Computed values

Crystal, Symmetry, System, Method, Enthalpy of formation [eV atom⁻¹]
Ag3FeV2O8, "C2/c, monoclinic", -, HSE06, -1.58
PbSn3O8, Immm, -, r2SCAN, -1.63
ZrCo4Al, "F-43m, cubic", spin-unpolarized, r2SCAN, -0.14
Sc6As5Te, "P63/mmc, hexagonal", -, r2SCAN, -1.58
Cd2InMo3Se8, "R-3m, rhombohedral", -, r2SCAN, -0.57
PbCuAsO4, P-1, -, r2SCANh, -1.25
Cu3Nb2O8, "P-1, triclinic", -, HSE06, -1.81
rocksalt dysprosium monoselenide, -, -, r2SCAN, -2.02
TiNiZn3, "Pm-3m, cubic", -, r2SCAN, -0.27
Sc5Sb3Te2, "Immm, orthorhombic", -, r2SCAN+rVV10, -1.23
ErNi2P2, "I4/mmm, tetragonal", -, r2SCAN, -1.08
Ta5W4, I4/mmm, -, r2SCAN, -0.09
Sm2Fe15Al2N3, "R-3m, rhombohedral", -, r2SCAN, -0.32
SrCaMgP2, Cmc21, -, r2SCAN+rVV10, -1.27
Ba2LaAg5Se6, "C2/m, monoclinic", -, r2SCAN, -1.22
TaMoB2, Amm2, -, r2SCAN, -0.71